Simulation summary

## ZnSiN2 [P3m1], (11-20) surface, 10.7 Å film
HSE06@PBE results
calculated band gap: 2.36 eV

## α-LiAlO2 [R-3m], (11-20) surface, 8.4 Å film
DFT (PBE) results
remark: doubtful: it includes the strain energy of another functional's geometry
surface energy: 1.99 J/m²

## (001) NaKTe surface [Pnma], 14.1 Å thick layer
DFT (PBEsol) results
electron affinity: 1.78 eV

## CdHgZnS3 [P3m1]
Stillinger-Weber (force field) results
elastic constant C44: 27.25 GPa